Computed values

When the reaction Al(CH3)2* + F* + Al(CH3)3(g) → Al(CH3)3* + AlF(CH3)2(g) at a top Al atom (originally bonded to 3 O and 3 F) on α-Al2O3(0001) slab with a fluorinated surface holding 15.3 F per nm² (1.37 nm² cell) is calculated with ωB97M-V//r2SCAN+rVV10 (remark: not checked against measurements), the reaction energy of the ligand's uptake is 1.50 eV. When the reaction Al* + PMe3(g) → Al(PMe3)* at a top Al atom (originally bonded to 5 F) on α-phase AlF3(11-20) (1.39 nm² cell) is calculated with HSE06-D3(BJ)//r2SCAN+rVV10 (remark: not checked against measurements), the reaction energy of the ligand's uptake is -1.79 eV.